Computed values

When the cadmium zinc oxide CdZnO2 [P-4m2, #115] is calculated with HSE06, the computed band-gap energy is 1.45 eV. We ran MEAM (force field) on gamma-TiAl [P4/mmm] (-2.4% biaxial strain in the (100) plane) and found that its volume is 16.2 A^3/atom. We ran r²SCAN on B2 RuAl [Pm-3m] (+1.5% biaxial strain in the (001) plane) and found that its near-Fermi-level density of states (DOS, window half-width ≈ 0.2 eV) is 0.756 states/eV per atom, its average Fermi velocity is 5.773 10⁵ m/s, its E_strain is 6.444 meV atom⁻¹ and its mean in-plane stress (negative in compression) is 5.262 GPa. When WReS2Se2 [P-6m2, #187] is calculated with LDA, the near-Fermi-level density of states (DOS, window half-width ≈ 0.2 eV) is 0.520 states/eV per atom and the largest atomic spin magnetic moment is 0.000 Bohr magnetons.